CaGa2Si2 (space group P6_3/mmc) by PET-OMAD-S (machine-learned potential) -> bulk modulus 58 GPa
Hf3PtAl3Si2 (space group P-62m) by MACE-MPA-0 (machine-learned potential) -> bulk modulus 156 GPa
In3GaAl2Sb6 (space group Pmm2) by SevenNet-0 (machine-learned potential) -> bulk modulus 40 GPa
CuInSn (space group F-43m) by r2SCAN -> bulk modulus 73 GPa
CaZn2SeO6 (space group R3) by PBEsol -> bulk modulus 146 GPa
LuPdSi (space group P6_3/mmc) by PET-MAD-S 1.6 (machine-learned potential) -> bulk modulus 102 GPa
MgCdGe2P4 (space group I-4) by r2SCAN -> bulk modulus 73 GPa
ReMn2Ga (space group Fm-3m) by HSE12 -> bulk modulus 290 GPa